Computed values

With rev-vdW-DF2//r2SCAN+rVV10, we obtain for HCOOH adsorbed on amorphous HfO2 with 6.7 F per nm² (coverage 0.84 per nm², intact) (remark: not checked against measurements; one small patch, and a learned potential made the glass; the surface is metastable, as it has a lower form; at best metastable, as a reacted form is lower in r2SCAN+rVV10; a bond of the surface opens) an adsorption energy (negative if bound) of -1.38 eV.